Simulation summary

Within DFT (LDA), a Pd atom occupying a Ti lattice site in A15 Ti₃Au (1 in every 24 substituted) is found to have a density of states within about 0.4 eV of the Fermi level of 1.103 states/eV per atom. rhombohedral TaSi₆C₇ (R3m) was studied in DFT (r2SCAN), where its formation energy equals -0.23 eV per atom. Within OFR2, Mn substituting for Mo in V2MoCr (Fm-3m) (1 in 8) (remark: doubtful: it includes the strain energy of another functional's geometry) is found to have a substitution energy of -0.44 eV. Within hybrid DFT (HSE06), the (110) surface plane of cubic Ra₂LaOsO₆ (Fm3̄m) (9.1 Å slab) (remark: not the ground state) is found to have a largest spin moment on one atom of 1.684 μB. Within r2SCAN+D3(BJ), the (101̄1) surface plane of hexagonal BaGa₃ (P6₃/mmc) (7.3 Å slab) is found to have a calculated band gap of 0.00 eV. A neutral Nb monovacancy in rhombohedral Nb₂GaC (R3̄m) (relative to the pure elements, supercell of 28 atoms) was studied in r2SCAN+rVV10, where its formation energy equals 2.84 eV. A Cl atom occupying a Se lattice site (5-fold site) in triclinic RbSnSe₂S (P1̄) (1 in every 12 substituted) was studied in DFT-PBEsol, where its calculated widest gap near the Fermi level equals 0.980 eV and its calculated gap between filled and empty levels equals 0.000 eV. The (112̄0) surface plane of rhombohedral Ba₂NiP (R3m) (6.1 Å slab) was studied in PBEsol+DMFT, where its largest lasting moment of a d shell in the paramagnet equals 0.010 μB, its largest instantaneous moment of a d shell equals 0.909 μB and its mass enhancement of the quasiparticles equals 1.030.